crystal; theory; remark; activation barrier from the adsorbed reactant [eV]
Al(CH₂CHCH₂)I₂* dissociation into AlI₂* and CH₂CHCH₂* on the Al/Co-terminated CoAl(110) surface; optB88-vdW//rev-vdW-DF2; "the same calculation in rev-vdW-DF2 missed its lab check; an adsorbate has partly split; close to its periodic image, so may depend on the cell's size; only an estimate, as no saddle converged"; 0.60